[r2SCAN] lead zinc vanadate hydroxide (Pnma, #62): theoretical electronic band gap = 3.1 eV
[r2SCAN] Y₂SbTe (P4/mmm, #123): formation enthalpy = -1.5 eV atom⁻¹
[r2SCAN] AcPdAlSi2 (I4mm), (110) surface: surface energy σ = 1.1 J/m2
[r2SCAN+rVV10] LuPt (Pm3̄m, #221): mass per unit volume = 15.80 g cm⁻³, E_hull (compound itself excluded from the hull) = 32 meV atom⁻¹, energy of cohesion = 6.69 eV atom⁻¹, DOS at the Fermi level = 0.46 per eV per atom
[r2SCAN] Y₃Co₄Ge₂Si₂ (I4/mmm, #139): total magnetic moment per atom = 0.0 μB per atom
[r2SCAN] K₂Na₈Ba₂O₇ (P3̄m1, #164): average volume per atom = 17 Å³ per atom
[RPBE] ThIrSi (I4₁md, #109), (112) face: energy of nitrogen adsorption with the revised Perdew–Burke–Ernzerhof (RPBE) functional = -1.47 eV
[HSE06] Ba2ZnTeO6 (Fm-3m): theoretical E_g^dir = 2.71 eV